Formula, Space group, Case, Method, Remark, Result
diamond cubic Si, Fd-3m, "Tl on Si's site, charge 0, spin 1/2, about C3v symmetry, nucleus: Si with 4 Si at 2.35 to 2.36 Å, 3.71 Å from the atom with the most spin, mean of 3 alike", HSE06, probably depends on the cell's size, net spin on the atom (in its Voronoi cell) 0.032 electrons; net s spin on the atom (in its PAW sphere) 0.001 electrons; net p spin on the atom (in its PAW sphere) 0.014 electrons; net d spin on the atom (in its PAW sphere) 0.001 electrons
wurtzite ZnO, -, "vanadium at the Zn position, charge +2, spin 1/2, about Cs symmetry, nucleus: V with 4 O at 1.80 to 1.82 Å, part of the defect and with the most spin", HSE06, -, net spin on the atom (in its Voronoi cell) 0.944 electrons; net s spin on the atom (in its PAW sphere) 0.006 electrons; net p spin on the atom (in its PAW sphere) 0.004 electrons; net d spin on the atom (in its PAW sphere) 0.937 electrons
zinc-blende SiC, -, "vacancy–H complex (V_Si–H_i), 3C polytype, charge 0, spin 3/2, about C3v symmetry, nucleus: Si with 4 C at 1.88 to 1.89 Å, 4.61 Å from the atom with the most spin, mean of 3 alike", r²SCAN on HSE06 geometries, a state with opposed spins is lower; not HSE06's ground state, net spin on the atom (in its Voronoi cell) 0.007 electrons
monoclinic InGaZnO4, P2/m, "Sn–F complex (Sn_Ga–F_i), Ga and Zn ordered in rows, charge +1, spin 1/2, about Cs symmetry, nucleus: Sn with 5 O at 2.01 to 2.11 Å and 1 F at 2.07 Å, part of the defect, 4.28 Å from the atom with the most spin", DD-PBE0 on HSE06 geometries, -, net spin on the atom (in its Voronoi cell) 0.000 electrons
β-Si3N4, -, "C–P complex (C_Si–P_Si), charge 0, spin 1/2, about C1 symmetry, nucleus: Si with 4 N at 1.72 to 1.76 Å, 2.73 Å from the atom with the most spin", DD-PBE0 on HSE06 geometries, -, net spin on the atom (in its Voronoi cell) 0.014 electrons
monoclinic HfZrO4, Pc, "Cu at the Hf position, polar orthorhombic phase, Hf and Zr in alternate (001) planes, charge -2, spin 1/2, about C1 symmetry, nucleus: Cu with 5 O at 1.99 to 2.21 Å, part of the defect and with the most spin", HSE06, -, net spin on the atom (in its Voronoi cell) 0.779 electrons; net s spin on the atom (in its PAW sphere) 0.006 electrons; net p spin on the atom (in its PAW sphere) -0.001 electrons; net d spin on the atom (in its PAW sphere) 0.782 electrons
cubic C, Fd-3m, "vacancy–H complex (V_C–H_i), charge 0, spin 3/2, about C3v symmetry, nucleus: C with 3 C at 1.49 Å, with the most spin, mean of 3 alike", r²SCAN on HSE06 geometries, a state with opposed spins is lower; not HSE06's ground state, net spin on the atom (in its Voronoi cell) 0.652 electrons
monoclinic HfO2, P21/c, "W at the Hf position, charge -1, spin 3/2, about C1 symmetry, nucleus: W with 7 O at 2.03 to 2.72 Å, part of the defect and with the most spin", HSE06, -, net spin on the atom (in its Voronoi cell) 2.261 electrons; net s spin on the atom (in its PAW sphere) 0.107 electrons; net p spin on the atom (in its PAW sphere) 0.005 electrons; net d spin on the atom (in its PAW sphere) 2.110 electrons; net f spin on the atom (in its PAW sphere) 0.002 electrons
cubic MgO, Fm-3m, "P at the O position, charge +2, spin 1/2, about C2 symmetry, nucleus: P with 1 O at 1.74 Å and 4 Mg at 2.24 to 2.41 Å, part of the defect and with the most spin", PBEsol on HSE06 geometries, this charge is never the stable one, net spin on the atom (in its Voronoi cell) 0.515 electrons
zinc-blende SiGe, -, "vacancy–vacancy complex (V_Ge–V_Si), an ordered alloy, charge -3, spin 1/2, about C1 symmetry, nucleus: Si with 4 Ge at 2.41 to 2.45 Å, 5.57 Å from the atom with the most spin", DD-PBE0 on HSE06 geometries, sensitive to the k-mesh, net spin on the atom (in its Voronoi cell) 0.025 electrons
α-quartz SiO2, P3221, "B–Ge complex (B_Si–Ge_Si), charge 0, spin 1/2, about C1 symmetry, nucleus: Si with 4 O at 1.61 to 1.62 Å, 3.33 Å from the atom with the most spin", DD-PBE0 on HSE06 geometries, -, net spin on the atom (in its Voronoi cell) 0.000 electrons
rutile SnO2, P42/mnm, "Mg on Sn's site, charge 0, spin 1, about C2v symmetry, nucleus: Sn with 6 O at 2.01 to 2.08 Å, 4.68 Å from the atom with the most spin, mean of 2 alike", r²SCAN on HSE06 geometries, -, net spin on the atom (in its Voronoi cell) -0.001 electrons
Si2N2O, Cmc21, "N on O's site next to a vacancy of O, charge +2, spin 1/2, about Cs symmetry, nucleus: Si with 1 O at 1.62 Å and 3 N at 1.71 to 1.73 Å, 3.88 Å from the atom with the most spin, mean of 2 alike", r²SCAN on HSE06 geometries, -, net spin on the atom (in its Voronoi cell) 0.000 electrons
monoclinic ZrO2, P21/c, "Fe at the Zr position, charge -1, spin 5/2, about C1 symmetry, nucleus: Fe with 6 O at 1.96 to 2.34 Å, part of the defect and with the most spin", HSE06, -, net spin on the atom (in its Voronoi cell) 4.309 electrons; net s spin on the atom (in its PAW sphere) 0.013 electrons; net p spin on the atom (in its PAW sphere) 0.024 electrons; net d spin on the atom (in its PAW sphere) 4.219 electrons